First-principles data

DFT-PBEsol predicts that the V_{P}^0 defect (next to 2 Ga and 2 In) in In2Ga2AlP5 in Cm (30-atom cell) has a theoretical largest gap near EF of 0.963 eV and a theoretical energy gap between occupied and unoccupied states of 0.000 eV.